Simulation summary

Compound & Symmetry & Functional & Remark & Heat of formation [eV per atom] \\
\hline
BaSr$_{3}$Sb$_{2}$O & I4mm & rSCAN & - & -1.83 \\
Sc5Bi3O4S8 & Imm2 & DFT (LDA) & doubtful: it includes the strain energy of another functional's geometry & -1.95 \\
CuBSSe & Cc & DFT (LDA) & doubtful: it includes the strain energy of another functional's geometry & -0.30 \\
CdSiSb$_{2}$ & I$\bar{4}$2d & PET-OMat-S+D3(BJ) (machine-learned potential) & - & 0.15 \\
HfTaB$_{4}$ & P6/mmm & DFT-r2SCAN & - & -0.88 \\
Ca2Co3O8 & C2/m & DFT-r2SCAN & - & -1.86 \\
SnCd$_{2}$HgSe$_{4}$ & I$\bar{4}$ & DFT-r2SCAN & - & -0.44 \\
HfZrS$_{2}$Se$_{2}$ & Cm & r2SCAN+D3(BJ) & - & -1.72 \\
TiVMo2N4 & P-6m2 & WC & doubtful: it includes the strain energy of another functional's geometry & -1.27 \\
ScZn$_{2}$Ga$_{2}$ & I4/mmm & WC & doubtful: it includes the strain energy of another functional's geometry & -0.33 \\
Ca$_{4}$Ga$_{2}$Al & R$\bar{3}$m & DFT-PBEsol & - & -0.30 \\
Sr2ZrPbO6 & R3 & DFT-PBEsol & - & -2.58 \\